Simulation summary

triclinic ordered CdAs0.75P1.25 in P1 was studied in HSE06, where its mean interatomic distance between arsenic and its 2 nearest neighbouring atoms equals 2.304 Å.
Within r2SCAN+SOC, the (11-20) facet of rhombohedral LaPdAuIn in R3m (7.1-Å-thick slab) is found to have a DOS within ~0.2 eV of E_F of 0.540 states/eV per atom.
A two-dimensional crystal of monoclinic niobium oxydibromide in C2 (1 monolayer) was studied in LDA (remark: doubtful: it includes the strain energy of another functional's geometry), where its formation enthalpy equals -1.99 eV per atom.
A neutral V_{Pd} center (site 1 of 2) in hexagonal CaYPd6 in P-6m2 (24-atom supercell) was studied in PBEsol, where its DOS within ~0.4 eV of E_F equals 0.691 states/eV per atom.
Within MACE-MPA-0 (machine-learned potential), triclinic K2Y2Si2SeS7 in P1 is found to have a formation enthalpy of -1.41 eV per atom.
Within r2SCAN, monoclinic Rb2Li2ThO4 in C2/m is found to have a formation enthalpy of -2.48 eV per atom.
Within PBEsol+DMFT, tetragonal SrVCoP2 in I-4m2 is found to have a largest screened d-shell local moment in the paramagnetic phase of 0.614 μ_B and a maximum equal-time d-shell moment of 1.965 μ_B.
A neutral Zr_{i} center in monoclinic HfZr3Ti4N4 in Pm (24-atom supercell, referenced to the pure elements) was studied in WC (remark: doubtful: it includes the strain energy of another functional's geometry), where its defect formation enthalpy ΔH_f equals 4.33 eV.
A neutral Li_{i} center in triclinic Ge8SSe6Te in P1 (32-atom supercell) was studied in vdW-DF3-opt1, where its calculated HOMO-LUMO gap equals 0.000 eV.
A Ge_{As} center (site 1 of 2) in rhombohedral ordered InP0.5As0.5 in R3 (site fraction 1/8) was studied in r2SCAN, where its cell parameter a equals 10.41 Å, its unit-cell parameter c equals 12.64 Å, its doped-site bond distance d_avg, averaged over the 4 nearest neighbours equals 2.661 Å and its atomic volume change ΔΩ/Ω_0 equals -0.188 %.
Within PBEsol, a neutral Ta_{Nb} center in monoclinic TaNb4Si3 in C2/c (32-atom supercell, referenced to the pure elements) is found to have a defect formation enthalpy ΔH_f of 0.14 eV.
tetragonal Fe6Co in I4/mmm was studied in BEEF-vdW, where its DOS within ~0.2 eV of E_F equals 0.752 states/eV per atom, its electron spin polarization in an energy window around E_F equals 31.74 % and its maximum site-projected spin moment equals 2.570 μ_B.
Within AM05, Ca substituting for Zr in Zr4Co7Ge6 in Im-3m (1 in 8) (remark: doubtful: it includes the strain energy of another functional's geometry) is found to have a substitution energy E_sub of 1.45 eV.
triclinic Pt4Pd5In4 in P-1 was studied in r2SCAN, where its cell parameter a equals 4.116 Å, its unit-cell parameter b equals 7.492 Å and its unit-cell parameter c equals 7.493 Å.
A neutral Se vacancy (site 1 of 2) in a sheet of HBiSe2O6 (30-atom cell) was studied in HSE06, where its calculated maximum gap around the Fermi energy equals 3.257 eV, its calculated HOMO-LUMO gap equals 3.257 eV, its net spin magnetic moment per cell equals 2 μ_B and its maximum site-projected spin moment equals 0.645 μ_B.
A neutral V_{Sb} center (4-fold site) in tetragonal Ca2Pd4InSb3 in P-4m2 (30-atom supercell) was studied in rev-vdW-DF2, where its DOS within ~0.4 eV of E_F equals 0.526 states/eV per atom.